* Ir self-diffusion along the coherent interface of Ir(111) with Ru(0001), coincidence lattice with 1:1 surface cells, θ = 0°, ε(Ru) = 0.5%, 0.5%: RPBE (remark: the same calculation in r2SCAN missed its lab check; an idealized interface; metastable, as the host can rebuild around the defect) E_m of the Ir self-interstitial along [-101] 0.45 eV, E_m of the Ir self-interstitial along [1-21] 0.45 eV